First-principles data

[LAK] Ga2AlInO6 [R3], neutral Al vacancy, 40-atom cell: total magnetization of the cell = 3 μ_B, largest local spin magnetic moment μ_spin = 0.345 μ_B
[r2SCAN+D3(BJ)] body-centered tetragonal ZnO, (110) facet, d_slab = 13.7 Å: IP = 6.08 eV [lab value: ZnO (P63mc): ionisation energy = 7.82 eV (photothreshold)]
[GGA-PBE] ordered Hf0.75Zr0.25S2 [C2/m, No. 12], neutral missing S atom (site 3 of 4), 24-atom host supercell, chemical potentials taken from the elemental phases (remark: doubtful: it includes the strain energy of another functional's geometry): E_f = 3.81 eV
[GGA-PBEsol] CuAl7 [Pmmm, No. 47], neutral B interstitial, supercell size: 32 atoms: max. displacement of host atoms = 0.164 Å
[GGA-PBE] Hg4Zn4S7Se [P3m1, No. 156], Bi replacing S (site 4 of 7), with 14.3% bismuth: a = 4.036 Å, c = 28.23 Å, average distance from the dopant site to its 4 nearest neighbors = 2.938 Å, relative change in volume per atom = 4.423 %
[AM05] Li3Ag [Fm-3m, No. 225], (110) facet, d_slab = 9.1 Å: work function φ = 2.73 eV
[GGA-PBE] ordered GaP0.6As0.4 [R3m, No. 160], (11-20) facet, d_slab = 5.9 Å: calculated direct band gap = 0.653 eV [lab value: GaP0.6As0.4 (alloy, F-43m): smallest direct gap = 2.16 eV (polycrystal, 1e+17 carriers per cm³, 300 K, electroreflectance)]
[GGA-PBE] Nb, (110) film, roughly 12 Å in thickness, outermost Nb sites occupied by Ta: density of electronic states g(E) within roughly 0.2 eV on either side of the Fermi level = 1.570 states/eV per atom
[MACE-MPA-0 (machine-learned potential)] alpha-Si3N4, neutral missing N atom (site 4 of 4), 28-atom simulation cell, Si-rich chemical potentials: E_f = 2.62 eV
[HSE06@PBE] InAl2P3 [Cmc21], (100) surface, 6.0 Å film: calculated direct band gap = 2.423 eV
[GGA-PBEsol] SbFeO3 [R3m], neutral O vacancy, 30-atom cell (remark: doubtful): total magnetization of the cell = 0.481 μ_B, largest local spin magnetic moment μ_spin = 3.608 μ_B
[PET-OMat-S (machine-learned potential)] CoB [Pnma, No. 62]: enthalpy of formation = -0.38 eV atom⁻¹
[GGA-PBE] TaNbO5 [Pmc2_1, No. 26]: a = 3.593 Å, lattice constant b = 12.05 Å, c = 5.742 Å
[GGA-PBE] NbV2MoO6 [R3, No. 146] (remark: doubtful: it includes the strain energy of another functional's geometry): enthalpy of formation = -2.12 eV atom⁻¹
[GGA-PBEsol] ordered Mg0.625Zn0.375 [Amm2, No. 38]: density of electronic states g(E) within roughly 0.4 eV on either side of the Fermi level = 0.304 states/eV per atom
[DFT-LDA] brucite-type H2NiO2: electron effective mass = 1.48 mₑ
[PET-MAD-S 1.6 (machine-learned potential)] Heusler ScCu2In [Fm-3m], Cd substituting for In, 1 in 8: energy of substitution = 0.52 eV
[RPBE] PbAs2O6 [P-31m, No. 162], (11-20) facet, d_slab = 5.0 Å: electron affinity = 3.38 eV
[PW91] CrSi2 [I4/mmm, No. 139], (110) facet, d_slab = 6.5 Å (remark: doubtful: it includes the strain energy of another functional's geometry): specific surface energy = 2.07 J m⁻²
[vdW-DF-cx] W2CrMoO12 [Imm2]: enthalpy of formation = -2.02 eV atom⁻¹
[GGA-PBEsol] ordered Ta0.6Nb0.4 [C2/m, No. 12], (001) facet, d_slab = 10.3 Å: density of electronic states g(E) within roughly 0.2 eV on either side of the Fermi level = 1.199 states/eV per atom
[GGA-PBEsol] TiMoN2 [P-3m1], (10-10) surface, 9.8 Å film: work function φ = 4.26 eV
[GGA-PBE] Al2NP [P3m1, No. 156], (11-20) facet, d_slab = 7.0 Å: electron affinity = 3.80 eV
[r2SCAN+rVV10] HfNb2 [P-3m1], (11-20) surface, 4.7 Å film (remark: doubtful): density of electronic states g(E) within roughly 0.2 eV on either side of the Fermi level = 1.271 states/eV per atom